Computed values

r2SCAN gives RbLaPd2H6 in C2/c an electron mass (at 14° from c) of 0.68 m_e, an electron mass (along b) of 2.7 m_e and an electron mass (at 14° from the normal to the bc plane) of 2.9 m_e.
r²SCAN+rVV10 gives CdSnSbP in Cc an electron mass (at 13° from c) of 0.033 m_e, an electron mass (along b) of 0.050 m_e and an electron mass (at 13° from the normal to the bc plane) of 0.052 m_e.